Within r2SCAN meta-GGA, an O atom (bonded to 2 Ga and 1 Zn; to 1 In, 1 Ga and 1 Zn without the defect; 1.89 Å from the defect) at an O vacancy (charge +2; the missing O was bonded to 2 Ga and 1 Zn; nearest metals Ga at 2.2 Å, Zn at 2.3 Å, Ga at 2.6 Å, Zn at 3.0 Å and Ga at 3.3 Å) in InGaZnO4 in a low-density amorphous state at 5.24 g/cm³ (remark: such values missed their lab check; a learned potential made the glass; the structure isn't a minimum in HSE06; includes a lasting rearrangement of the glass) is found to have a quadrupole coupling C_Q of ¹⁷O of 5.34 MHz and a field-gradient asymmetry η of 0.49.
The reaction GeCl4 → GeCl3* + Cl* on amorphous SiO2 dried to 1.4 free OH per nm², with strained Si atoms exposed (1.45 nm² cell, gas at 10 Pa) was studied in transition-state theory on rev-vdW-DF2//r2SCAN+rVV10 (remark: this method missed its lab check on sticking probabilities; one patch of a glass that a learned potential made; the product can fall back, so it assumes a further step that takes 1 s; the slab has a lower form; with estimated vibrations), where its log10 of the net rate per site in s⁻¹, ignoring competing reactions (150 °C) equals -4.0, its log10 of the net rate per site in s⁻¹, ignoring competing reactions (250 °C) equals -5.7, its log10 of the net rate per site in s⁻¹, ignoring competing reactions (350 °C) equals -6.8 and its log10 of the net rate per site in s⁻¹, ignoring competing reactions (450 °C) equals -7.6.